DFT results

formula  symmetry  theory  resistivity–mean free path product along the worst axis [×10⁻¹⁶ Ω m²]
Y2RuAl3  P6_3/mmc  r²SCAN  36.4
ZrCu4Al8  I4/mmm  r²SCAN  20.5
PdAg2F  P4/mmm  r²SCAN  71.5
Cu2Au2Si  Fmm2  r²SCAN  34.9